Simulation summary

Crystal & Case & Theory & Remark & Result \\
\hline
double-layer SnSe$_{2}$ with a 180° interlayer rotation and atomic planes stacked AbC CbA from bottom to top & under -4% biaxial strain, stacking listed bottom to top, anions in uppercase & DFT (LDA) & not checked against measurements & ΔE vs. AbC AcB stacking 85.36 meV per unit cell; vdW gap d$_{vdW}$ (atomic plane to atomic plane) 3.707 Å \\
antiparallel bilayer of PtSe2 with its upper layer shifted 5/12 of the cell's long diagonal from AbC CbA stacking & at -4% biaxial strain, sites lettered from the bottom, anions in capitals, AbC AcB is at 1/3 & r2SCAN+rVV10 & not checked against measurements & ΔE vs. AbC AcB stacking 10.13 meV per unit cell; vdW gap d$_{vdW}$ (atomic plane to atomic plane) 3.220 Å; electrostatic potential offset between vacuum plateaus (top minus bottom) 39.6 mV \\
double-layer HfSe$_{2}$ with a 180° interlayer rotation and atomic planes stacked AbC CbA from bottom to top & under -2% biaxial strain, stacking listed bottom to top, anions in uppercase & HSE06-D3(BJ) on r2SCAN+rVV10 geometries & not checked against measurements; sensitive to the layer spacing, which this method didn't relax & ΔE vs. AbC AcB stacking 112.45 meV per unit cell \\
double-layer ZrSe$_{2}$ with a 180° interlayer rotation and atomic planes stacked AbC CbA from bottom to top & under +2% biaxial strain, stacking listed bottom to top, anions in uppercase & DFT (LDA) & not checked against measurements & ΔE vs. AbC AcB stacking 56.41 meV per unit cell; vdW gap d$_{vdW}$ (atomic plane to atomic plane) 3.434 Å \\